Simulation summary

With optB86b-vdW, we obtain for Ge2 Si1 Sn1 (Pm, monoclinic) (remark: doubtful: it includes the strain energy of another functional's geometry) an E − E(Pm order, 56% unlike pairs) of 11.90 meV atom⁻¹.